Simulation summary

crystal & theory & remark & migration barrier of the Cl interstitial or interstitialcy (along [001]) [eV] & migration barrier of the Cl interstitial or interstitialcy (along [1-30]) [eV] \\
\hline
Cl diffusing along a symmetric Σ5 (310)[001] tilt boundary in BCC tungsten & RPBE & the same calculation in r2SCAN missed its lab check & 0.92 & 0.92 \\